HSE06 ΔSCF on r2SCAN geometries run on monoclinic ZrO2, gallium–hafnium complex (GaZr–HfZr), charge -1, atom: O with 1 Zr at 2.02 Å, 1 Hf at 2.04 Å and 1 Ga at 2.05 Å, 2.0 Å from the defect (remark: such values missed their lab check) finished: O 1s XPS chemical shift vs. the equivalent site in the defect-free crystal = -0.36 eV, O 1s XPS chemical shift vs. the mean of all oxygen sites in the defect-free crystal = -0.61 eV
rev-vdW-DF2 run on amorphous SiO2 surface with 4.1 OH groups per nm², band of the Si-O stretch of OH bonded to Si (3 modes per cell) at the reacting site before the step O-H* + SiMe3Cl → O-SiMe3* + HCl, 1.5 nm² cell (remark: one small patch, and a learned potential made the glass) finished: mean bond distance of the stretching bonds = 1.632 Å
rev-vdW-DF2 run on adsorbate-free Rh(111) surface, ordered monolayer of the phosphonic acid C18H39O3P (R-PO(OH)2 → RPO3H* + ½ H2, R = octadecyl), 3.22 molecules per nm², 1 per cell (remark: this kind of calculation missed its lab check) finished: monolayer thickness (top atom of the uncoated surface to top atom of the molecules, excluding H) = 16.7 Å
PBEsol on r2SCAN geometries run on ZrB2 (P6/mmm, No. 191), La dissolved, rich limits set by the pure elements or spontaneous vacancies, ignoring other compounds (remark: the same calculation in r2SCAN missed its lab check; may not be converged with the cell's size; this route is in doubt) finished: equilibrium activation energy Q for diffusion via Zr vacancies in the Zr-rich limit, measured from its lowest-energy site = 11.64 eV, equilibrium activation energy Q for diffusion via Zr vacancies in the B-rich limit, measured from its lowest-energy site = 8.40 eV